Simulation summary

Within DFT-HSE06, Zr₃Nb₃Ir₂ [Pmm2] (remark: doubtful: it includes the strain energy of another functional's geometry) is found to have an E_f of -0.49 eV per atom.
PbBrI [P21/m] was studied in DFT-HSE06, where its calculated lowest direct bandgap equals 3.186 eV.
Within DFT-PBEsol, LiAgO [Cmmm] is found to have an atomic volume of 11.9 Å3/atom.
Within DFT-r2SCAN, TiO [P-62m] ((10-10)-plane biaxial strain: -2.4%, cell clamped out of plane) is found to have an average nearest-neighbor distance of 1.980 Å, a shortest bond length from Ti to its first coordination sphere of 1.937 Å and a distance from Ti to its farthest first-shell neighbor of 2.065 Å.
TiPt₂S₃Se₃ [P3m1] was studied in HSE06+D3(BJ), where its E_f equals -0.76 eV per atom.
LaBi2O4Br [P4/mmm] (+1.6% uniaxial strain along [100], other dimensions held) was studied in DFT-PBEsol, where its lowest ω_opt(Γ) (< 0 if imaginary) equals 47.46 1/cm, its direction-averaged optical dielectric constant equals 6.204 and its orientationally averaged refractive index in the long-wavelength limit equals 2.491.
Within DFT-PBEsol, InGa₃PSb₃ [P3m1] (uniaxially strained by -1% along [1-100]) is found to have an atomic volume of 27.7 Å3/atom.
Within rev-vdW-DF2, Mg₂SCl₂ [P-3m1] is found to have a B0 of 33 GPa.
Sb4S3SeTe2 [R3m] (+5.4% shear strain between [11-20] and [1-100]) was studied in rVV10, where its calculated lowest direct bandgap equals 0.228 eV.
VS₂ [R-3m] was studied in vdW-DF2, where its net spin moment equals 0.30 μ_B/atom.
Within DFT-r2SCAN, CsBrF₂ [Pnnm] (biaxially strained by +0.5% in the (010) plane) (remark: without LO-TO splitting) is found to have a highest phonon wavenumber at q = 0 (without LO–TO splitting) of 449 1/cm.
Within MACE-MPA-0 (machine-learned potential), CaOsPtSi₂ [I-4m2] is found to have an atomic volume of 17.1 Å3/atom.
Within DFT-PBEsol, W2AgCuAl8 [P312] is found to have a lowest ω_opt(Γ) (< 0 if imaginary) of 91.09 1/cm, a phonon contribution to the basal-plane electrical resistivity at 300 K of 130.7 μΩ-cm, a c-axis electron-phonon resistivity at 300 K of 111.2 μΩ-cm, an electron-phonon interaction constant lambda of 0.915 and an electronic mean free path ℓ at 300 K of 2.022 nm.
BaZnGa [P4/nmm] was studied in DFT-HSE06 (remark: doubtful: the average over energy may be far from the value at the Fermi level itself, and can even change the other way), where its N(E) within ~0.2 eV of EF equals 0.506 states/eV per atom.
Within DFT (LDA), SbGa2NAs2 [Imm2] (remark: without LO-TO splitting) is found to have a highest phonon wavenumber at q = 0 (without LO–TO splitting) of 380 1/cm.
Within DFT-PBEsol, CaLaPdAu [Amm2] is found to have a Poisson's ratio (Voigt–Reuss–Hill average) of 0.344, an aggregate compressional wave velocity VP of 3.406 km/s, a transverse sound velocity vt of the polycrystalline aggregate of 1.661 km/s and a Debye characteristic temperature from elastic data of 191.3 K.